DFT results

1. MgLu2TiO6 (P21/c): HSE06 computed direct band gap 5.241 eV